First-principles data

[PBE0] In2GaAl2P2As3 (No. 6) (remark: doubtful: it includes the strain energy of another functional's geometry): energy of mixing from Ga3Al2P2As3 and In3Al2P2As3 in the Cm structure = -0.146 meV/atom